Computed values

At the r2SCAN-D4/SMD//B3LYP-D4 level, the aqueous cleavage of the Ge-N bond of GeF3-NHGe(OH)3 (a cluster model of the oxidised surface of a nitride of Ge) by HF (3 further explicit waters, etchant at 1 mol/L, associative path) (remark: this method missed its lab check) shows an activation free energy at 25 °C (largest rise from the reactants or any earlier minimum, on or off the pathway) of 54.5 kJ/mol and a common logarithm of the transition-state theory (TST) rate per bond per second in 1 molar etchant at 25 °C of 3.2.